Computed values

Formula & Space group & System & Theory & Remark & Result \\
\hline
MgNiSi & Pnma & Cu$_{\mathrm{Ni}}$ defect, 1 out of 8 & LDA & - & average DOS within approximately ±0.4 eV of the Fermi level 0.362 states/eV per atom \\
Ta3W2Mo2 & P-1 & (010) surface, 17.9 Å film & HSE06 & - & average DOS within approximately ±0.2 eV of the Fermi level 0.569 states/eV per atom \\
ordered ScSbSe$_{0.5}$S$_{2.5}$ & Pm & - & r2SCAN+D3(BJ) & - & effective mass of electrons 0.72 m₀ \\
Sn$_{4}$Si$_{4}$C$_{3}$Ge$_{5}$ & P1 & Ga$_{\mathrm{Si}}$ defect (site 1 of 4), 1 out of 8 & HSE06 & - & average DOS within approximately ±0.4 eV of the Fermi level 0.067 states/eV per atom \\
Y$_{2}$CuSe & Cmcm & (1 0 0) facet, thickness t = 11.6 Å & PET-OMAD-S (machine-learned potential) & - & surface energy σ 1.1 J m⁻² \\
UFe3B2 & No. 191 & neutral V_{Fe} defect, calculated in a cell of 36 atoms & r2SCAN & - & average DOS within approximately ±0.4 eV of the Fermi level 0.638 states/eV per atom \\
ZrCrGe & P$\bar{6}$2m & (10$\bar{1}$0) facet, thickness t = 11.7 Å & HSE06 & - & average DOS within approximately ±0.2 eV of the Fermi level 0.354 states/eV per atom; spin polarization near the Fermi level -15.84 %; maximum site-projected spin moment 3.492 μ_B \\
In$_{3}$Se$_{4}$ & R$\bar{3}$m & Sr$_{\mathrm{In}}$ defect (3-fold site), 1 out of 12 & TM & doubtful & average DOS within approximately ±0.4 eV of the Fermi level 0.186 states/eV per atom \\
AuCrTe$_{2}$ & R$\bar{3}$m & - & HSE06 & - & maximum site-projected spin moment 3.263 μ_B \\
V$_{3}$W$_{6}$Cr$_{2}$ & C2/m & (1 1 0) facet, thickness t = 8.5 Å & PBEsol & - & average DOS within approximately ±0.2 eV of the Fermi level 0.862 states/eV per atom \\
ScHfCu & I4mm & - & PBEsol & - & enthalpy of formation -0.1 eV/atom \\
BaMnRhP2 & I-4m2 & - & MACE-MPA-0 (machine-learned potential) & - & elastic stiffness c44 33.48 GPa; Poisson's ratio ν$_{H}$ in the Hill approximation 0.255; polycrystalline longitudinal sound velocity 4.336 km s⁻¹; S-wave velocity of the polycrystalline material 2.487 km s⁻¹; θ$_{D}$ from the mean sound velocity 303.4 K \\
Ti4AuC2Sb & P-6m2 & - & PBEsol & - & average DOS within approximately ±0.4 eV of the Fermi level 0.646 states/eV per atom \\
Cd$_{2}$Zn$_{4}$S$_{2}$Te$_{3}$Se & Cm & - & PET-MAD-S 1.6 (machine-learned potential) & - & enthalpy of formation -0.7 eV/atom \\
Zr$_{5}$Te$_{4}$ & I4/m & (1 0 1) facet, thickness t = 3.6 Å & r2SCAN & - & nearest-neighbor distance averaged over all atoms 2.842 Å; film thickness measured between the outermost atomic centers 3.854 Å; shortest interatomic contact 2.749 Å \\
ordered Hf$_{0.75}$Ti$_{0.25}$Mo$_{2}$ & P$\bar{4}$m2 & - & vdW-DF & - & average DOS within approximately ±0.4 eV of the Fermi level 0.646 states/eV per atom \\
ordered LaIr$_{2}$Si$_{0.75}$Ge$_{1.25}$ & C2 & - & r2SCAN & - & density 11.53 g cm⁻³; nearest-neighbor distance averaged over all atoms 2.601 Å; cell length a 21.06 Å; lattice parameter b 6.013 Å; c 6.031 Å; lattice angle β of the conventional cell 106.6 deg \\
ordered Hf$_{0.75}$Ti$_{0.25}$S$_{2}$ & R$\bar{3}$m & ultrathin sheet, 2L & TASK & - & electron affinity 5.3 eV \\
NiAu & - & thin (001)-oriented layer, ~14 Å thick, outermost Au replaced by Ag & r2SCAN & doubtful & E$_{vac}$ − E$_{F}$ 4.2 eV \\
Ta$_{5}$VFeIr & Pmm2 & - & PBEsol & - & polycrystalline longitudinal sound velocity 5.027 km s⁻¹; S-wave velocity of the polycrystalline material 2.715 km s⁻¹; θ$_{D}$ from the mean sound velocity 359.9 K \\
VMoMn4 & F-43m & neutral V-on-Mo antisite, 24-atom cell & HSE06 & - & average DOS within approximately ±0.4 eV of the Fermi level 0.770 states/eV per atom \\
half-Heusler TaCoSn & - & - & HSE06 & - & effective mass of electrons 0.85 m₀ \\
Ca2BiSb & R3m & - & HSE06 & - & average DOS within approximately ±0.4 eV of the Fermi level 0.083 states/eV per atom \\
Ba$_{2}$Pt$_{2}$Ga$_{2}$SnPbGe$_{2}$ & C2 & - & PET-OMAD-S (machine-learned potential) & - & volume 23 Å³ per atom \\